Simulation summary

[RPBE//r2SCAN+rVV10] pristine (100) surface of TiN, reaction AlMe2(OiPr) → C5H12AlO* + H* (by C-H scission, with the H going to the surface's N; AlMe2(OiPr) = isopropoxodimethylaluminium), slab cell with a surface area of 1.16 nm² (remark: not checked against measurements): energy of the adsorbed products relative to the separated reactants = 0.82 eV
[r2SCAN+rVV10//rev-vdW-DF2] elementary step CH3C(CH2)C(CH2)(CH3)O* + O* → CH3C(CH2)(O)C(CH2)CH2* + OH* on Ru(10-11) (remark: not checked against measurements): reaction energy with each species adsorbed separately = 0.00 eV
[RPBE//rev-vdW-DF2] breakdown of CH2C(O)O already adsorbed on molybdenum (111) into CH2* and CO2* (remark: not checked against measurements): reaction energy with each species adsorbed separately = 0.20 eV
[optB88-vdW//r2SCAN+rVV10] amorphous Si2N2O slab bearing NH2 (1.7 nm⁻²), OH (3.4 nm⁻²) and NH (3.4 nm⁻²), reaction N-H* + PCl3 → N-PCl2* + HCl, slab cell with a surface area of 1.18 nm² (remark: not checked against measurements; its edge-sharing tetrahedra may be unusually reactive; one patch of a glass that a learned potential made; the slab has a lower form): reaction energy between isolated reactants and isolated products = -0.23 eV